compound; system; theory; remark; intensity-weighted mean harmonic frequency [cm-1]
α-cristobalite SiO2(101) with 2.4 OSiMe3 and 2.4 OH per nm²; band of the umbrella of CH3 bonded to Si (5 modes per cell) at the reacting site after the step O-H* + SiMe3(NMe2) → O-SiMe3* + HNMe2, 1.6 nm² cell; rev-vdW-DF2; "such values missed their lab check in r2SCAN+rVV10; one of several forms of this termination; the product may have lower forms"; 1235